Computed values

Within r2SCAN meta-GGA, 2H-tin(IV) sulfide (remark: doubtful: it includes the strain energy of another functional's geometry) is found to have an energy relative to the Fd-3m structure of -1.02 meV/atom.